## K₂O₈RbScV₂ (P-3m1, no. 164)
r²SCAN results
electronic dielectric constant: 3.36
lowest zone-centre optical mode frequency: 59 cm⁻¹
highest zone-centre phonon wavenumber with the longitudinal-optical (LO) correction: 996 cm⁻¹

## PdPt₃S₄ (Cmmm, no. 65)
r²SCAN results
V/N: 18.7 Å3/atom

## BCCa₂F₃ (Cmce, no. 64)
r²SCAN+rVV10 results
magnetization M: 0.00 μ_B/atom

## LaPt2Be2C (I4/mmm)
r²SCAN results
crystallographic density Dx: 10.43 g/cm^3
cohesive energy of the solid: 5.75 eV per atom
electronic DOS g(EF): 0.281 per eV per atom

## ClCsFI (P4mm, no. 99)
r²SCAN results
crystallographic density Dx: 3.75 g/cm^3
cohesive energy of the solid: 2.66 eV per atom

## Hg₂Rb (Imma, no. 74)
r²SCAN results
Ep,mid/Ep,max of the three principal plasma energies: 0.98

## MgNb₂O₉Pb₃ (P-3m1, no. 164), gap: HSE06, wavelength: 589, thickness: 500
PBE with spin-orbit coupling, by independent particles and with the shift to HSE06's gap, at long wavelengths results
zero-frequency IPA refractive index n(0) including spin–orbit interaction: 2.58
independent-particle birefringence in the long-wavelength limit including SOC: 0.056

## AgS₂Sb (Fdd2, no. 43)
r²SCAN+rVV10 results
magnetization M: 0.00 μ_B/atom

## Ti2Mo3Si3 (P1)
r²SCAN+rVV10 results
formation energy per atom: -0.65 eV per atom

## Ge₂TaTi₂ (P4/mbm, no. 127)
r²SCAN results
magnetization M: 0.00 μ_B/atom

## CsO₄Tl₂V (I-42m, no. 121)
r²SCAN+rVV10 results
V/N: 20.3 Å3/atom

## Se₂Si (I-42d, no. 122), gap: HSE06, wavelength: 589, thickness: 500
r²SCAN+rVV10 with independent particles and HSE06's gap, where absorption reaches 1 per μm results
remark: by direct transitions alone, 0.36 eV above the indirect gap
optical absorption edge taken at α = 1 μm⁻¹: 3.64 eV

## GaHKSb (P3m1, no. 156), temperature: 600, bands: hse06, carriers: electrons, doping: 19
perturbation theory (r²SCAN) results
optical dielectric constant (AMSET input): 8.0

## HgCd2Br6 (P-31m)
DD-r²SCANH with spin-orbit coupling results
DD-r2SCANH minimum direct gap minus fundamental gap: 0.22 eV

## ordered Ba₀.₅Sr₀.₅Be₂P₂ (P4/mmm, no. 123)
r²SCAN results
magnetization M: 0.00 μ_B/atom

## AlF₆Tl₃ (Fm-3m, no. 225)
HSE06 results
electronic dielectric constant: 2.89
lowest zone-centre optical mode frequency: -74 cm⁻¹
highest zone-centre phonon wavenumber with the longitudinal-optical (LO) correction: 611 cm⁻¹